First-principles data

With LDA, we obtain for chlorine at the sulfur position (site 3 of 3) in Ga2 In2 S3 Se1 [P3m1, #156] (sublattice concentration 1/12) (remark: doubtful: it includes the strain energy of another functional's geometry) a ΔE_sub of 0.39 eV.
With GGA-PBE, we obtain for palladium at the platinum position in C15 SrPt2 (sublattice concentration 1/16) a ΔE_sub of 0.32 eV.
Calculations on Ni substituting for Co in a sheet of NbCoTe2 (1 in 8) with r²SCAN (remark: doubtful: it includes the strain energy of another functional's geometry) yield a ΔE_sub of -0.60 eV.
With GGA-PBEsol, we obtain for P substituting for Se (site 4 of 5) in a sheet of Sn3SSe5 (1 in 15) a ΔE_sub of 1.92 eV.